Simulation summary

BaZn2AlSn (1 0 0) (I4mm), film 6.9 angstroms in thickness / GGA-PBEsol / work function 3.64 eV
Hf4TaSe10 (P-3m1) / r2SCAN+rVV10 / density of states within about 0.4 eV of the Fermi level 0.221 states/eV per atom
Cu2CdGeSeS3 (Cm) / r²SCAN / hole mass (harmonic mean over directions) 0.303 m_e / median energy of the optical transitions 4.483 eV / energy of mixing from Cu2CdGeSe4 and Cu2CdGeS4 in the I-42m structure 3.773 meV/atom
B-Ta2O5, neutral oxygen monovacancy (site 3 of 3), Ta-rich limit, 28-atom supercell / optB86b-vdW (remark: doubtful: it includes the strain energy of another functional's geometry) / formation energy 2.41 eV